{"compound": "Ti3SrBa2O9", "space_group": "Amm2, orthorhombic", "method": "WC", "mean electron mass [electron masses]": 0.64}
{"compound": "MoWS2Se2", "space_group": "Cm, monoclinic", "system": "uniaxially strained by +1.2% along [001]", "method": "rVV10", "remark": "doubtful", "mean electron mass [electron masses]": 0.59}
{"compound": "Mo4S3Te5", "space_group": "Cm", "method": "r2SCAN+rVV10", "mean electron mass [electron masses]": 0.61}
{"compound": "Sn3S5Se", "space_group": "P3m1, trigonal", "system": "-0.75% (0001) biaxial strain", "method": "PBEsol", "mean electron mass [electron masses]": 0.35}
{"compound": "hexagonal cesium magnesium chloride", "method": "r2SCAN+rVV10", "mean electron mass [electron masses]": 0.37}
{"compound": "RbLiF2", "space_group": "C2/c", "method": "PBEsol", "mean electron mass [electron masses]": 0.54}
{"compound": "InScYN3", "space_group": "P3m1, trigonal", "method": "PBE", "mean electron mass [electron masses]": 0.47}
{"compound": "BiAl3O6", "space_group": "R3", "method": "r2SCAN", "mean electron mass [electron masses]": 0.63}
{"compound": "LiInH2F2", "space_group": "R3m, rhombohedral", "system": "at p = 6 GPa", "method": "optB88-vdW", "mean electron mass [electron masses]": 0.49}
{"compound": "Ga2InScO6", "space_group": "R3, rhombohedral", "method": "LDA", "mean electron mass [electron masses]": 0.31}
{"compound": "tetragonal lanthanum oxychloride", "system": "under biaxial strain of +4.5% in the (100) plane, other dimensions fixed", "method": "PBE", "mean electron mass [electron masses]": 1.32}
{"compound": "silicon tetrabromide", "space_group": "P21/c, monoclinic", "method": "rev-vdW-DF2", "mean electron mass [electron masses]": 0.61}